With r2SCAN, we obtain for the (0001) surface of rhombohedral Al4Zn [R-3m] a specific surface energy of 0.83 J/m².
With r2SCAN, we obtain for the (010) surface of orthorhombic Cu4NiSr5 [Cmcm] (spin-unpolarized) a specific surface energy of 0.34 J/m².
Calculations on the (130) surface of GdTi4C2O4 [Cmc21] with r2SCAN yield a specific surface energy of 1.33 J/m².
With r2SCAN, we obtain for the (110) surface of tetragonal Al3ZnFeMn3 [P4mm] a specific surface energy of 1.69 J/m².
With r²SCAN+rVV10, we obtain for the (110) surface of CuAu-I ordered InGaAs2 [P-4m2] a specific surface energy of 0.91 J/m².
Calculations on the (001) surface of triclinic Sr16Ge3As2Te7 [P1] with r²SCAN+rVV10 (remark: may be polar) yield a specific surface energy of 0.68 J/m².
With r2SCAN, we obtain for the (100) surface of tetragonal SnAlAgS4 [I-4] a specific surface energy of 0.52 J/m².
With r2SCAN, we obtain for the (100) surface of tetragonal LaBa2SF5 [P4/nmm] a specific surface energy of 0.50 J/m².
With r²SCAN+D4, we obtain for the (001) surface of BiGeSe2I [C2/m] a specific surface energy of 0.22 J/m².
With r2SCAN, we obtain for the (0001) surface of Hf16AgC12S8 [R3m] a specific surface energy of 0.23 J/m².
Calculations on the (01-13) surface of trigonal Ca2Li10Te3Se4 [P-3m1] with r²SCAN+rVV10 yield a specific surface energy of 0.39 J/m².
Calculations on the (001) surface of L10 CoNi [P4/mmm] with r2SCAN yield a specific surface energy of 2.66 J/m².